Computed values

* phosphorus pentasulfide (P2S5) (space group C2/c, monoclinic), As on the S site (site 2 of 3), 1 in 40: r²SCAN+D3(BJ) net spin magnetic moment per cell 1 μB, largest local spin magnetic moment μ_spin 0.138 μB
* ScNi2P2 (space group P-3m1), neutral P interstitial, 30-atom cell, from the pure elements: r²SCAN+rVV10 energy of formation 1.59 eV
* Y8Ti (space group I4/mmm, tetragonal): DFT-PBEsol formation enthalpy 0.11 eV/atom
* AgAl3As2Se2 (space group P-4m2, tetragonal), Sn on the As site, 1 in 8: DFT (LDA) (remark: doubtful) net spin magnetic moment per cell 0.331 μB, largest local spin magnetic moment μ_spin 0.131 μB
* L12 VRh3, Mo on the vanadium site, 1 in 8: PET-OMAD-S (machine-learned potential) substitutional energy 0.65 eV
* BiTe2Br4 (space group P-1, triclinic): HISS+SOC calculated Eg^dir 1.639 eV
* Co2AgAl2 (space group I4/mmm, tetragonal): BEEF-vdW net spin moment 0.46 Bohr magnetons per atom
* KO3I (space group P21/m, monoclinic), (010) slab, 9.6 Å film: vdW-DF2 E_vac − E_VBM 6.53 eV
* KSrSb (space group P63/mmc, hexagonal), (10-10) slab, 5.0 Å film: r²SCAN+D3(BJ)-ATM+SOC E_vac − E_VBM 3.34 eV
* manganese tetraboride (MnB4) (space group Pnnm, orthorhombic), (010) slab, 16.0 Å film: DFT-PBEsol (remark: doubtful) net spin moment 0.04 Bohr magnetons per atom
* Ga4AlN2As3 (space group R3m): DFT-r2SCAN calculated Eg 0.00 eV
* Ba2Pt4NiGe3 (space group P-4m2), neutral Pt vacancy (site 1 of 3), 30-atom cell: TASK N(E) within ~0.4 eV of EF 0.701 states/eV per atom
* Mg2RuPt9 (space group P4/mmm, tetragonal): DFT-r2SCAN lattice parameter along the a axis 3.915 Å, lattice parameter c 11.79 Å
* NiCu2Sn4 (space group C2/m, monoclinic): HSEsol N(E) within ~0.2 eV of EF 0.269 states/eV per atom
* Ir3Rh2 (space group I4/mmm, tetragonal), Co on the Rh site, 1 in 10: DFT-HSE06 (remark: doubtful) net spin magnetic moment per cell 3.487 μB
* Cd2Zn3S2Se3 (space group Imm2, orthorhombic): HISS calculated Eg^dir 2.402 eV